tetragonal GeO2, (001) surface plane, 5.8 Å film | HSE06@PBE | electron affinity: 5.4 eV